DFT results

With EAM (force field), we obtain for the (0001) surface of dhcp Al (space group P63/mmc) (11.6 Å film) a surface energy γ of 0.85 J/m2. In the lab, Al (Fm-3m) shows a mean surface energy of 0.98 J/m² (solid-vapor surface).